{"compound": "product complex of the gas-phase ligand exchange Zr(N(CH3)2)4 + Al(CH3)3 → Zr(N(CH3)2)3(CH3) + Al(N(CH3)2)(CH3)2", "system": "spin multiplicity 1", "method": "ωB97X-D3(BJ)", "distance between the Zr and N atoms whose bond is broken in the reaction [Å]": 2.41, "Mayer bond order (MBO) of the Zr–N bond cleaved during the reaction": 0.35, "distance between the Al and C atoms whose bond is broken in the reaction [Å]": 4.14, "Mayer bond order (MBO) of the Al–C bond cleaved during the reaction": 0.00, "r_Zr–C (bond formed during the reaction) [Å]": 2.25, "MBO of the Zr–C bond that forms in the reaction": 1.14}